DFT results

| Formula | Space group | Case | Theory | Remark | Result |
|---|---|---|---|---|---|
| hexagonal lanthanum sesquioxide | - | Al–Y defect pair (Al_{La}–Y_{La}), charge 0, C1 but nearly Cs symmetry, local vibrational mode: the highest of 4, mainly a stretch of O-Al | r2SCAN | its lab check passed, but had no case like this | harmonic wavenumber shift Δν for ¹⁸O-for-¹⁶O substitution at one oxygen atom 1.78 Å from the defect's aluminum -6.8 1/cm |
| rutile TiO2 | P42/mnm | Zr on Ti's site | r2SCAN | this charge state isn't settled | nearest-neighbor Zr-O distance (charge state +2) 1.98 Å; Δr(Zr) from the lattice site, q = +2 0.11 Å |